Simulation summary

compound	space group	case	theory	result
trigonal Li2Ni3Zn4	P-3m1, No. 164	-	DFT-r2SCAN	calculated density 7.03 g/cm3; signed distance to the hull of all other phases (positive above) 40 meV per atom; cohesive energy Ec 2.74 eV/atom; electronic density of states at the Fermi level N(EF) 0.43 per eV per atom
kesterite BeCu2S4Sn	-	-	DFT-r2SCAN	enthalpy of formation -0.62 eV/atom
orthorhombic InNaSn2	P2_12_12_1, No. 19	-	r2SCAN's bands fitted to HSE06's (with spin-orbit coupling)	HSE06+SOC band gap of the bands used 0.45 eV
HfTi2Sb	Cmcm	-	G0W0@r2SCAN	τe at 2 eV (G₀W₀) 6.8 fs; G₀W₀ IMFP for 2 eV electrons 1.2 nm; G₀W₀ IMFP for 5 eV electrons 0.4 nm; hot-hole lifetime at 2 eV (G0W0) 3.7 fs; hot-hole inelastic mean free path λh at 2 eV from one-shot GW 0.6 nm
monoclinic Ag2CdS2Se2Si	C2, No. 5	-	DD-r2SCANH with spin-orbit coupling	calculated VBM–CBM gap 2.01 eV
orthorhombic Ge3SiZr2	Pmma, No. 51	-	DFT-r2SCAN	V/N 17.9 Å³ per atom
orthorhombic GaInTe	Imma, No. 74	-	DFT-r2SCAN	calculated density 6.01 g/cm3; signed distance to the hull of all other phases (positive above) 117 meV per atom; cohesive energy Ec 2.71 eV/atom; electronic density of states at the Fermi level N(EF) 0.18 per eV per atom
tetragonal Bi4La2Zn(113) surface	P-4m2, No. 115	-	DFT-r2SCAN	E_vac − EF 4.02 eV
Zn3CoFe8O16	P-4m2	-	r2SCAN+U	thermal-conductivity-weighted median phonon mean free path Λ50 at 300 K (Boltzmann transport, r2SCAN with Hubbard U) 201.1 nm; four-phonon contribution to the total scattering rate of heat-carrying phonons at 300 K (BTE, r2SCAN+U) 4.0 %
orthorhombic MgO5Zr2	Cmcm, No. 63	-	r2SCAN, Reuss's bound at 300 K	r2SCAN-calculated K_Reuss at 300 K 148.1 GPa
BaGa2Sb2O7	C2	-	r2SCAN+rVV10	V/N 17.5 Å³ per atom
Zn4SeS3	P-43m	-	r2SCAN+rVV10, harmonic	minimum optical phonon frequency at q = 0 (r2SCAN, imaginary given as negative) 82 cm^-1; highest zone-centre mode frequency from r²SCAN, neglecting LO–TO splitting 317 cm^-1; r2SCAN minimum phonon frequency ω_min over cell-doubling modes (< 0 if imaginary) 61 cm^-1; wavenumber of the largest imaginary mode at the r²SCAN level (written as negative, 0 if absent) 0 cm^-1; highest r2SCAN phonon frequency 336 cm^-1; average phonon frequency (r2SCAN) 201 cm^-1
rhombohedral SbSiTe3	R-3, No. 148	-	r2SCAN+rVV10	low-frequency dielectric constant 33.4
hexagonal PbS2Ta(0001) surface	P6_3/mmc, No. 194	-	DFT-r2SCAN	E_vac − EF 3.76 eV
rhombohedral CN3Ti4	R-3m, No. 166	-	r2SCAN+rVV10	photon-energy span of the hyperbolic band 0.00 eV; chroma in the L*a*b* color space 14; L* 61; CIELAB a* 14; colour coordinate b* 4; minimum plasma energy over polarizations 5.61 eV
orthorhombic BFeTb	Pnma, No. 62	wavelength: 633, thickness: 10	DFT-r2SCAN	colour coordinate b* 6; chroma in the L*a*b* color space 6; planar-surface αs 47 %; daylight transmittance at a film thickness of 10 nm 30 %; volume-normalized absorption cross-section of a small spherical particle in water, averaged over λ = 400–700 nm 18.1 μm² per μm³; volume-normalized absorption cross-section of a small spherical particle in water, averaged over λ = 700–1350 nm 5.6 μm² per μm³
rhombohedral C3Fe17Gd2	R-3m, No. 166	-	DFT-r2SCAN	maximum local magnetic moment 7.07 Bohr magnetons; volume magnetization μ0M 1.17 T; magnitude of the spin polarisation P at the Fermi energy 28 %; ferromagnetic stabilization energy relative to the lowest competing magnetic order -30 meV per magnetic atom
orthorhombic Ac2GeO5	Pnma, No. 62	-	DFT-HSE06	calculated VBM–CBM gap 5.09 eV
B2 CoGa	Pm-3m	-	G0W0@r2SCAN	τe at 2 eV (G₀W₀) 6.1 fs; G₀W₀ IMFP for 2 eV electrons 5.0 nm; G₀W₀ IMFP for 5 eV electrons 3.1 nm; hot-hole lifetime at 2 eV (G0W0) 3.1 fs; hot-hole inelastic mean free path λh at 2 eV from one-shot GW 0.5 nm
orthorhombic As2Hf3	Pnma, No. 62	-	DFT-r2SCAN	rigidity modulus 73 GPa; tensile modulus 187 GPa
half-Heusler NbRuSb	-	gap: G0W0, wavelength: 589, thickness: 50	DFT-r2SCAN	calculated Kane parameter Ep for the transition across the lowest direct bandgap 1.79 eV
rhombohedral Er2I2S	R-3m, No. 166	-	rev-vdW-DF2	V/N 28.5 Å³ per atom
tetragonal Cu3GeSe4	I-42m, No. 121	-	r2SCAN+rVV10	magnetic moment 0.00 μB per atom
monoclinic Dy6OPt2	P2_1/c, No. 14	-	DFT-r2SCAN	rigidity modulus 26 GPa; tensile modulus 69 GPa